When F substituting for O in a TiN(001)/monoclinic HfO2(010)/TiN(001) stack (monoclinic HfO2 region, 7.3 Å away from the last atomic plane of the electrode at interface 1, bonded to 3×Hf, 9.4×10¹³ cm⁻²) is calculated with HSE06 (remark: one site in one model), the charge state q(EF = EF,electrode) is 1 e, the Bader electron transfer from the defect to the electrode is 0.46, the shortest bond distance from the F atom, to a neighboring Hf is 2.15 angstrom and the net Bader charge of the F atom is -0.82 e. We ran r2SCAN on a V_O in an a-SiO2 stack with Ru(0001) electrodes on both sides and 1.1 excess O/nm² (in the a-SiO2 dielectric, 8.3 Å from the terminating plane of the electrode at interface 1, first shell of 2 Si, density per area 10.5×10¹³ cm⁻²) (remark: one site in one model) and found that its charge state q(EF = EF,electrode) is 0.00 e, its Bader electron transfer from the defect to the electrode is 0.00 and its shortest distance between Si atoms across the vacancy is 2.35 angstrom. When a V_O in an a-SiO2 stack with Mo(110) electrodes on both sides and 1.8 excess O/nm² (in the a-SiO2 dielectric, 7.7 Å from the terminating plane of the electrode at interface 2, first shell of 2 Si, density per area 8.9×10¹³ cm⁻²) is calculated with HSE06 (remark: one site in one model), the charge state q(EF = EF,electrode) is 0.00 e, the Bader electron transfer from the defect to the electrode is -0.01 and the shortest distance between Si atoms across the vacancy is 2.41 angstrom. When a vacancy on an O site in a stack of (010)-oriented monoclinic HfO2 between Mo(110) electrodes, enriched by 5.6 O atoms per square nanometre (monoclinic HfO2 region, 7.3 Å away from the last atomic plane of the electrode at interface 2, bonded to 3×Hf, 9.4×10¹³ cm⁻²) is calculated with r2SCAN (remark: one site in one model; another charge is nearly as low), the charge state q(EF = EF,electrode) is 0.00 e, the Bader electron transfer from the defect to the electrode is 0.00 and the shortest distance between Hf atoms across the vacancy is 3.31 angstrom.